Computed values

Task: estimate the MS-PBEl result for FeGe2 [I4/mcm].
Answer: net magnetic moment 0.4 μB/atom

Q: What does hybrid DFT (HSE06) give for CrCu2Se4 [No. 121] (+1% uniaxial strain along [001])?
A: The theoretical band gap is 0.9 eV.